We ran rev-vdW-DF2 on the reaction SiH2Cl2* → SiH2Cl* + Cl* on Si-terminated TaSi2(10-12) precovered with 11.8 Si per nm² (1.53 nm² cell) (remark: this method missed its lab check on clean surfaces' barriers) and found that its transition-state energy relative to the adsorbed reactant is 0.61 eV, its reverse reaction barrier with respect to separately adsorbed products is 1.64 eV and its transition-state energy relative to the gas-phase reactant is 0.13 eV.
We ran optB88-vdW//rev-vdW-DF2 on the reaction CoCp(CO)2* → Co(cyclo[CCHCHCHCH])(CO)2* + H* on Co/Si-terminated CoSi(100) precovered with 14.1 Si per nm² (supercell area of 1.56 nm²) (remark: the same calculation in rev-vdW-DF2 missed its lab check on clean surfaces' barriers; the surface itself rearranges; the barrier may be too high, as the path starts above the reactants' lowest state) and found that its transition-state energy relative to the adsorbed reactant is 1.42 eV.
We ran rev-vdW-DF2 on the surface reaction CH₃OH_ads → CH₂OH_ads + H_ads on Ti₅Si₃(0001), Si/Ti termination (remark: this method missed its lab check; the program warned about an electronic state) and found that its transition-state energy relative to the adsorbed reactant is 0.66 eV and its transition-state energy relative to the gas-phase reactant is -0.41 eV.
We ran r²SCAN+rVV10//rev-vdW-DF2 on the reaction Ir(acac)(CO)₂* → Ir(CH₃C(O)CC(CH₃)O)(CO)₂* + H* on Ir(211) precovered with 6.6 CH₃ per nm² (1.82 nm² cell, acac: acetylacetonate) (remark: the same calculation in rev-vdW-DF2 missed its lab check on clean surfaces' barriers) and found that its transition-state energy relative to the adsorbed reactant is 0.05 eV, its transition-state energy relative to the gas-phase reactant is -2.14 eV and its difference in gas-referenced transition-state energy between the covered and clean surfaces (covered − clean) is 1.85 eV.
When NH₃* → NH₂* + H* on Ru(0001) at an hfac precoverage of 1.3 nm⁻² (1.59 nm² cell, hfac: hexafluoroacetylacetonate) is calculated with RPBE//rev-vdW-DF2, the transition-state energy relative to the adsorbed reactant is 1.58 eV and the reverse reaction barrier with respect to separately adsorbed products is 1.24 eV.
We ran RPBE//rev-vdW-DF2 on HCO(ads) → CH(ads) + O(ads) on Si-terminated Mo₅Si₃(110) and found that its transition-state energy relative to the adsorbed reactant is 0.71 eV.
We ran RPBE//rev-vdW-DF2 on the splitting of surface-bound SiH₃CH₃ into surface-bound SiH₂CH₃ and H on the Ni/Si-terminated (111) face of NiSi already carrying 2.6 adsorbed silicon atoms per square nanometer (supercell area of 1.16 nm²) (remark: the reactant is unbound in this method, so this means little) and found that its transition-state energy relative to the adsorbed reactant is 0.58 eV.
When the reaction Al(N(CH3)2)I* → AlI* + N(CH3)2* on Al/Cu-terminated θ-CuAl2(101) is calculated with RPBE//rev-vdW-DF2, the transition-state energy relative to the adsorbed reactant is 0.51 eV.